Computed values

With r²SCAN+rVV10, we obtain for a (311) slab of rock salt SnSe [Fm-3m] a surface energy of 0.35 J/m².
Calculations on a (100) slab of TaRu3C [Pm-3m] with PBEsol yield a surface energy of 2.20 J/m².
Calculations on a (221) slab of YRh3C [Pm-3m] with r2SCAN yield a surface energy of 2.05 J/m².
With r2SCAN, we obtain for a (110) slab of URe3C [Pm-3m] a surface energy of 2.81 J/m².